Compound, Space group, Theory, Remark, E_form [eV atom⁻¹]
trigonal Fe3Co4Ga2, P-3m1, DFT-LDA, doubtful: it includes the strain energy of another functional's geometry, -0.18
Pb3Cd2Se2Te3, Immm, MACE-MPA-0 (machine-learned potential), -, -0.42
Sc5Co4Sn, P4/mmm, DFT-LDA, -, -0.47
Y5SeP4, R-3m, hybrid DFT (HSE06), -, -1.95